Simulation summary

r²SCAN+rVV10 gives Ba3Ru2O7 [Cmmm] a ⟨q$_{Bader}$⟩(Ba) of 1.55 e, a ⟨q$_{Bader}$⟩(Ru) of 1.80 e and a ⟨q$_{Bader}$⟩(O) of -1.18 e.
r²SCAN+rVV10 predicts that C$_{4}$H$_{7}$KO$_{6}$ [Cc] has a ⟨q$_{Bader}$⟩(K) of 0.89 e, a ⟨q$_{Bader}$⟩(H) of 0.39 e, a ⟨q$_{Bader}$⟩(C) of 0.99 e and a ⟨q$_{Bader}$⟩(O) of -1.26 e.
r²SCAN gives YMg$_{3}$Ni$_{2}$ [C2/m] a ⟨q$_{Bader}$⟩(Y) of 1.39 e, a ⟨q$_{Bader}$⟩(Mg) of 0.91 e and a ⟨q$_{Bader}$⟩(Ni) of -2.06 e.
r²SCAN+U predicts that Cu2Te2O5Br2 [P-4] has a ⟨q$_{Bader}$⟩(Cu) of 1.14 e, a ⟨q$_{Bader}$⟩(Te) of 2.39 e, a ⟨q$_{Bader}$⟩(Br) of -0.54 e and a ⟨q$_{Bader}$⟩(O) of -1.20 e.
r²SCAN gives Mg$_{4}$Rh$_{2}$GeSi [P-6m2] a ⟨q$_{Bader}$⟩(Mg) of 1.53 e, a ⟨q$_{Bader}$⟩(Rh) of -2.60 e, a ⟨q$_{Bader}$⟩(Ge) of -0.55 e and a ⟨q$_{Bader}$⟩(Si) of -0.38 e.
r²SCAN predicts that Mg$_{3}$RhGa$_{2}$ [Immm] has a ⟨q$_{Bader}$⟩(Mg) of 1.51 e, a ⟨q$_{Bader}$⟩(Rh) of -1.69 e and a ⟨q$_{Bader}$⟩(Ga) of -1.42 e.
r²SCAN predicts that Zn$_{4}$Ga$_{7}$Al [P-3m1] has a ⟨q$_{Bader}$⟩(Zn) of 0.06 e, a ⟨q$_{Bader}$⟩(Ga) of -0.16 e and a ⟨q$_{Bader}$⟩(Al) of 0.88 e.
r²SCAN gives La$_{2}$HfO$_{5}$ [C2/c] a ⟨q$_{Bader}$⟩(La) of 2.13 e, a ⟨q$_{Bader}$⟩(Hf) of 2.70 e and a ⟨q$_{Bader}$⟩(O) of -1.39 e.
r²SCAN predicts that NaEuCr2O8 [I-4m2] has a ⟨q$_{Bader}$⟩(Na) of 0.90 e, a ⟨q$_{Bader}$⟩(Eu) of 2.21 e, a ⟨q$_{Bader}$⟩(Cr) of 2.20 e and a ⟨q$_{Bader}$⟩(O) of -0.94 e.
r²SCAN predicts that TbIr2B2 [#70] has a ⟨q$_{Bader}$⟩(Tb) of 1.77 e, a ⟨q$_{Bader}$⟩(Ir) of -0.97 e and a ⟨q$_{Bader}$⟩(B) of 0.08 e.
r²SCAN+rVV10 gives C9H5O5Re [P-1] a ⟨q$_{Bader}$⟩(Re) of 1.30 e, a ⟨q$_{Bader}$⟩(H) of 0.24 e, a ⟨q$_{Bader}$⟩(C) of 0.40 e and a ⟨q$_{Bader}$⟩(O) of -1.22 e.
r²SCAN+rVV10 predicts that C$_{8}$H$_{20}$ClCrNO$_{3}$ [C2] has a ⟨q$_{Bader}$⟩(N) of -1.00 e, a ⟨q$_{Bader}$⟩(H) of 0.05 e, a ⟨q$_{Bader}$⟩(Cr) of 2.08 e, a ⟨q$_{Bader}$⟩(C) of 0.11 e, a ⟨q$_{Bader}$⟩(O) of -0.81 e and a ⟨q$_{Bader}$⟩(Cl) of -0.55 e.
r²SCAN gives ScFeRh$_{2}$Sb$_{2}$ [Pmn2$_{1}$] a ⟨q$_{Bader}$⟩(Sc) of 1.59 e, a ⟨q$_{Bader}$⟩(Fe) of 0.69 e, a ⟨q$_{Bader}$⟩(Rh) of -1.07 e and a ⟨q$_{Bader}$⟩(Sb) of -0.06 e.
r²SCAN predicts that Mg2ZrCu9 [R-3m] has a ⟨q$_{Bader}$⟩(Mg) of 1.57 e, a ⟨q$_{Bader}$⟩(Zr) of 1.62 e and a ⟨q$_{Bader}$⟩(Cu) of -0.53 e.
r²SCAN gives CaY$_{2}$Ag$_{2}$ [P4/mbm] a ⟨q$_{Bader}$⟩(Ca) of 1.20 e, a ⟨q$_{Bader}$⟩(Y) of 1.41 e and a ⟨q$_{Bader}$⟩(Ag) of -2.01 e.
r²SCAN predicts that ScHf$_{2}$Rh$_{5}$ [Pbam] has a ⟨q$_{Bader}$⟩(Sc) of 1.56 e, a ⟨q$_{Bader}$⟩(Hf) of 1.71 e and a ⟨q$_{Bader}$⟩(Rh) of -0.99 e.
r²SCAN predicts that Zn$_{4}$Ta$_{2}$O$_{9}$ [Pbcn] has a ⟨q$_{Bader}$⟩(Zn) of 1.39 e, a ⟨q$_{Bader}$⟩(Ta) of 2.97 e and a ⟨q$_{Bader}$⟩(O) of -1.28 e.
r²SCAN+rVV10 gives Y2OI3 [C2/m] a ⟨q$_{Bader}$⟩(Y) of 1.88 e, a ⟨q$_{Bader}$⟩(O) of -1.49 e and a ⟨q$_{Bader}$⟩(I) of -0.70 e.
r²SCAN predicts that NbNiSb [Pnma] has a ⟨q$_{Bader}$⟩(Nb) of 0.96 e, a ⟨q$_{Bader}$⟩(Ni) of -0.56 e and a ⟨q$_{Bader}$⟩(Sb) of -0.41 e.
r²SCAN+rVV10 predicts that TlZnRuCl$_{6}$ [P312] has a ⟨q$_{Bader}$⟩(Tl) of 0.80 e, a ⟨q$_{Bader}$⟩(Zn) of 1.21 e, a ⟨q$_{Bader}$⟩(Ru) of 1.22 e and a ⟨q$_{Bader}$⟩(Cl) of -0.54 e.
r²SCAN+rVV10 gives C$_{18}$H$_{20}$CdN$_{6}$O$_{8}$ [P-1] a ⟨q$_{Bader}$⟩(Cd) of 1.39 e, a ⟨q$_{Bader}$⟩(C) of 0.45 e, a ⟨q$_{Bader}$⟩(O) of -1.27 e, a ⟨q$_{Bader}$⟩(N) of -0.99 e and a ⟨q$_{Bader}$⟩(H) of 0.33 e.
r²SCAN+U predicts that Li$_{4}$Fe$_{3}$V$_{3}$W$_{2}$O$_{16}$ [P1] has a ⟨q$_{Bader}$⟩(Li) of 0.90 e, a ⟨q$_{Bader}$⟩(Fe) of 1.59 e, a ⟨q$_{Bader}$⟩(V) of 1.95 e, a ⟨q$_{Bader}$⟩(W) of 3.18 e and a ⟨q$_{Bader}$⟩(O) of -1.29 e.
r²SCAN gives Zr$_{5}$TiGa$_{3}$ [P6$_{3}$/mcm] a ⟨q$_{Bader}$⟩(Zr) of 0.86 e, a ⟨q$_{Bader}$⟩(Ti) of 0.52 e and a ⟨q$_{Bader}$⟩(Ga) of -1.61 e.
r²SCAN gives ScRu$_{2}$Be$_{2}$ [P4/mbm] a ⟨q$_{Bader}$⟩(Sc) of 1.52 e, a ⟨q$_{Bader}$⟩(Ru) of -2.11 e and a ⟨q$_{Bader}$⟩(Be) of 1.36 e.
r²SCAN predicts that CaLa$_{2}$PdIn$_{3}$Ge$_{2}$ [Amm2] has a ⟨q$_{Bader}$⟩(Ca) of 1.38 e, a ⟨q$_{Bader}$⟩(La) of 1.41 e, a ⟨q$_{Bader}$⟩(Pd) of -1.12 e, a ⟨q$_{Bader}$⟩(In) of -0.11 e and a ⟨q$_{Bader}$⟩(Ge) of -1.38 e.
r²SCAN gives BaRhH3 [C2221] a ⟨q$_{Bader}$⟩(Ba) of 1.43 e, a ⟨q$_{Bader}$⟩(Rh) of -0.27 e and a ⟨q$_{Bader}$⟩(H) of -0.39 e.
r²SCAN gives Y$_{3}$MnGa$_{3}$Ge$_{2}$ [P-62m] a ⟨q$_{Bader}$⟩(Y) of 1.57 e, a ⟨q$_{Bader}$⟩(Mn) of -0.18 e, a ⟨q$_{Bader}$⟩(Ga) of -0.48 e and a ⟨q$_{Bader}$⟩(Ge) of -1.54 e.
r²SCAN predicts that HfNi$_{9}$Al$_{2}$ [P4/mmm] has a ⟨q$_{Bader}$⟩(Hf) of 1.58 e, a ⟨q$_{Bader}$⟩(Ni) of -0.62 e and a ⟨q$_{Bader}$⟩(Al) of 2.00 e.
r²SCAN+U+rVV10 predicts that Cs$_{2}$TlMoCl$_{6}$ [Fm-3m] has a ⟨q$_{Bader}$⟩(Cs) of 0.90 e, a ⟨q$_{Bader}$⟩(Tl) of 0.77 e, a ⟨q$_{Bader}$⟩(Mo) of 1.74 e and a ⟨q$_{Bader}$⟩(Cl) of -0.72 e.
r²SCAN gives Co4As3S5 [R3] a ⟨q$_{Bader}$⟩(Co) of 0.51 e, a ⟨q$_{Bader}$⟩(As) of 0.19 e and a ⟨q$_{Bader}$⟩(S) of -0.52 e.
r²SCAN+rVV10 predicts that Ca5Al2Bi6 [Pbam] has a ⟨q$_{Bader}$⟩(Ca) of 1.39 e, a ⟨q$_{Bader}$⟩(Al) of 1.27 e and a ⟨q$_{Bader}$⟩(Bi) of -1.58 e.
r²SCAN predicts that La$_{2}$YAu$_{2}$Zn$_{2}$Si$_{4}$ [Immm] has a ⟨q$_{Bader}$⟩(La) of 1.51 e, a ⟨q$_{Bader}$⟩(Y) of 1.67 e, a ⟨q$_{Bader}$⟩(Au) of -0.84 e, a ⟨q$_{Bader}$⟩(Zn) of -0.52 e and a ⟨q$_{Bader}$⟩(Si) of -0.49 e.